Calculated properties

HfV3S6 (space group R-3) by PBEsol => calculated band gap 0.36 eV
V₅RuGe₂ (space group P4̄m2) by r2SCAN+SOC => calculated band gap 0.00 eV
ordered Cd₀.₇₅Hg₀.₂₅Te (space group R3m), at 1 GPa by HSE12 => calculated band gap 1.26 eV [experiment: Cd0.75Hg0.25Te (alloy, F-43m): optical gap = 1.15 eV (film, electrodeposited as x = 0.72, annealed at 300 C with Hg loss, optical absorption)]
BaSrCu₃O₅ (space group Amm2) by AM05 => calculated band gap 0.00 eV